Computed values

| Compound | Case | Method | Remark | Free-surface segregation energy from an interstitial site in bulk Cu (negative if bound) (solute at its most stable site on either fracture surface) [eV] |
|---|---|---|---|---|
| C at the fcc Cu Σ27(115)[1-10] symmetric tilt grain boundary | 1 solute atom per 1.00 nm² | DFT (r2SCAN) | not checked against measurements; the fracture surfaces are metastable | -1.08 |